DFT results

compound  system  theory  remark  result
bare (0001) surface of α-Al2O3  C atom (bonded to H and 2 C; C-C 1.39 to 1.40 Å) of intact adsorbed ZrCp(NMe2)3, θ = 0.73 nm⁻²  PBEsol ΔSCF on r2SCAN+rVV10 geometries  not checked against measurements; partly dissociated, with a bond stretched by over 18%; at best metastable, as a reacted form is lower  core-level C 1s binding-energy shift (relative to C bonded to H, 2 C and Zr in gaseous ZrCp(NMe2)3) -0.64 eV
amorphous SiO2 surface with OH at an areal density of 4.1 nm⁻²  C atom (in C3H7ClSi; bonded to 2 H, C and Si) of the adsorbed product of the step O-H* + O-Si(nPr)Cl2* → (O)2Si(nPr)Cl* + HCl (earlier: Si(nPr)Cl3 binds at O-H and loses Cl as HCl), θ = 0.69 nm⁻²  HSE06 ΔSCF on r2SCAN+rVV10 geometries  not checked against measurements; one small patch, and a learned potential made the glass; the surface is metastable, as it has a lower form; the product may have lower forms  core-level C 1s binding-energy shift (relative to C bonded to 2 H, C and Si in gaseous Si(nPr)Cl3) -0.40 eV
clean Ru(0001) surface  C atom (bonded to 3 H and Si; one of 3 alike) of intact adsorbed trimethyl(pyrrolidino)silane, θ = 0.99 nm⁻²  RPBE ΔSCF on r2SCAN+rVV10 geometries  not checked against measurements; the hole is probably overscreened in this small cell; a charge-transfer final state, so the main line may lie higher  core-level C 1s binding-energy shift (relative to C bonded to 3 H and Si in gaseous SiMe3(NC4H8), after adding the adsorbate-free surface's work function) 0.35 eV
clean Mo(110) surface  C atom (bonded to 3 H and N; 2.8 Å above the adsorbate-free surface's top heavy atom; one of 4 alike) of intact adsorbed Sn(NMe2)4, θ = 0.89 nm⁻²  RPBE ΔSCF on r2SCAN+rVV10 geometries  not checked against measurements; at best metastable, as a reacted form is lower  work-function-corrected C 1s binding energy shift (adsorbate-free surface Φ added) from C bonded to 3 H and N in tetrakis(dimethylamido)tin(IV) vapour -1.17 eV
fluorinated (-111) surface of monoclinic HfO2 with 18.3 F atoms per nm²  C atom (bonded to H and 2 C; one of 3 alike) of intact adsorbed pyridine, θ = 0.76 nm⁻²  HSE06 ΔSCF on r2SCAN+rVV10 geometries  not checked against measurements; the surface is metastable, as it has a lower form; a bond of the surface opens  core-level C 1s binding-energy shift (relative to C bonded to H and 2 C in gaseous pyridine, 1.39 and 1.39 Å from its heavy neighbours) 0.71 eV